Ta4As5P3 (No. 1) by DFT (LDA) => V/N 16.5 Å³ per atom
Mn2GaSi (No. 123) by DFT (r2SCAN) (remark: doubtful) => V/N 12.5 Å³ per atom
Ti4CN3 (No. 10) by DFT (r2SCAN) => V/N 9.7 Å³ per atom
AuAg (No. 51) by EAM (force field) => V/N 16.9 Å³ per atom